Computed values

GaAlN2 (Cm), -2% biaxial strain in the (010) plane; DFT (PBE); length of lattice vector a: 11.42 angstrom; unit-cell edge length b: 3.215 angstrom; c-axis length: 5.380 angstrom; mass per unit volume: 4.754 g/cm3; nearest-neighbor distance averaged over all atoms: 1.901 angstrom; distance from gallium to the closest atom in its first coordination shell: 1.942 angstrom
Ge2ZrSnO6 (R3m), +2% biaxial strain in the (10-10) plane, other dimensions held; B3LYP; calculated energy gap: 3.77 eV
TiSi₂O₆ (C2, no. 5); rigid-ion Morse (force field); volume per atom: 14.4 Å³/atom
indium gallium aluminum oxide InGaAl₂O₆ (R3, no. 146), +1% (0001) biaxial strain; DFT (PBE) (remark: doubtful); harmonic mean of the directional hole effective masses: 3.594 m_e
aluminum scandium nitride Al₂ScN₃ (P3m1, no. 156), +3% strain applied along the [11̄00] axis; AM05; me*: 0.80 m_e
SnPtTe4 (P2/m); r2SCAN meta-GGA (remark: doubtful: it includes the strain energy of another functional's geometry); ΔEf: -0.27 eV atom⁻¹
SiGe (Pmma, no. 51), (010) in-plane biaxial strain of -3%, no out-of-plane cell relaxation; GFN1-xTB (tight binding); calculated energy gap: 0.00 eV [measured: Si0.5Ge0.5 (alloy, amorphous): optical gap = 1.43 eV (film, hydrogenated a-Si,Ge:H, about 50 at.% Ge, magnetron sputtered, Tauc plot)]
PtVSSe₃ (P3m1, no. 156), +0.8% (0001) biaxial strain; DFT-LDA; net magnetic moment μ: 0.20 μ_B/atom
Sr2HfZrO6 (P4/mmm), at 6 GPa; r2SCAN meta-GGA; calculated Eg^dir: 4.249 eV
tantalum molybdenum aluminum carbide Ta₃Mo₃Al₂C₄ (P3m1, no. 156); PET-OMat-S (machine-learned potential); ΔEf: -0.42 eV atom⁻¹
In₂SeS, isolated sheet; DFT (PBEsol); calculated energy gap: 1.50 eV
Sb₂Te₃, isolated sheet, +1.6% uniaxial strain along the shortest lattice vector; DFT (PBEsol); conduction band minimum below the vacuum level: 4.38 eV
Sb₄S₂TeSeI₄ (Pm, no. 6), sheared by +2.4% between the [010] and [100] axes; PET-MAD-S 1.6+D3(BJ) (machine-learned potential); strain energy Es: 0.362 meV per atom; shear stress: 0.161 GPa
Al₂In₄P₃As₃ (Cm, no. 8); DFT (PBEsol) (remark: without LO-TO splitting); highest Γ-point phonon frequency: 388 cm-1
yttrium gallium nitride YGaN₂ (I4₁/amd, no. 141); r2SCAN meta-GGA; wavenumber of the lowest-lying optical phonon at the Brillouin zone centre (negative if imaginary): -255.8 cm-1
MgCu2-type Zn₂Zr; PET-OMat-S (machine-learned potential) (remark: without LO-TO splitting); highest Γ-point phonon frequency: 261 cm-1
bismuth titanium oxide BiTiO₃ (Pm3̄m, no. 221), under 6 GPa pressure; DFT-LDA; near-Fermi-level density of states (DOS, window half-width ≈ 0.2 eV): 0.433 states/eV per atom
Cd₂SeTe (R3m, no. 160); DFT (PBEsol); wavenumber of the lowest-lying optical phonon at the Brillouin zone centre (negative if imaginary): 30.44 cm-1
Pd2Se3S (P21); TPSS (remark: doubtful: it includes the strain energy of another functional's geometry); ΔEf: -0.20 eV atom⁻¹
HfPbO₂S (P4/mmm, no. 123), under 3 GPa pressure; DFT-LDA; volume per atom: 16.2 Å³/atom
AgNa₃H₄O₄ (Cm, no. 8), -1.5% strain applied along the [010] axis; DFT (PBEsol); length of lattice vector a: 10.93 angstrom; unit-cell edge length b: 6.839 angstrom; c-axis length: 3.397 angstrom; mass per unit volume: 3.300 g/cm3; nearest-neighbor distance averaged over all atoms: 1.427 angstrom; distance from silver to the closest atom in its first coordination shell: 2.395 angstrom
SnSiO₄ (P2₁, no. 4), +2% (001) biaxial strain; HSE06@PBE; calculated energy gap: 4.95 eV
Zn₃Cd₃SSe₅ (P3m1, no. 156); DFT (PBE); length of lattice vector a: 4.174 angstrom; c-axis length: 20.66 angstrom; mass per unit volume: 5.116 g/cm3; nearest-neighbor distance averaged over all atoms: 2.515 angstrom
InSbSe3 (R3m); PET-OMAD-S+D3(BJ) (machine-learned potential); compression modulus: 49 GPa